When Hg substituting for In (site 3 of 3) in In3GaAs4 [R3m] (1 in 12) is calculated with DFT-LDA (remark: doubtful), the net magnetic moment of the simulation cell (spin only) is 0.003 μ_B and the maximum site-projected spin moment is 0.000 μ_B.
When a neutral Ta vacancy in ferroelectric LiTaO3 [R3c] (40-atom cell) is calculated with DFT (PBEsol), the net magnetic moment of the simulation cell (spin only) is 4.999 μ_B and the maximum site-projected spin moment is 0.822 μ_B.